{"compound": "Sr2AgIn3Sn4", "space_group": "P-4m2", "method": "r2SCAN meta-GGA", "cell volume per atom [Å³/atom]": 29}